transition-state theory on r²SCAN+rVV10 predicts that a single Cu adatom at an A step (with a square microfacet), with Ni in every second site of its edge, of Cu(111) (remark: this method missed its lab check on barriers; the added element's arrangement is assumed; only a scale, as the barrier is under 3 kT) has a Γ_hop per path on the terrace at 25 °C of 1.1e+11 s⁻¹, a Γ_hop per path on the terrace at 100 °C of 2e+11 s⁻¹, a Γ_hop per path on the terrace at 250 °C of 3.9e+11 s⁻¹ and a Γ_hop per path on the terrace at 400 °C of 5.6e+11 s⁻¹.